First-principles data

Crystal	Symmetry	System	Functional	Calculated direct gap E$_g$,dir [eV]
Ga$_2$NP	R3m	(11$\bar{2}$0) slab, 3.5 Å film	DFT (PBEsol)	2.465